First-principles data

Cd5S2Se2Te (space group Imm2) by DFT-r2SCAN → density 5.298 g/cm³, mean nearest-neighbour (NN) spacing 2.619 Å, a-axis lattice constant 4.340 Å, unit cell dimension b 4.340 Å, lattice parameter c 30.35 Å, Cd-site bond length averaged over the 4 nearest neighbours 2.650 Å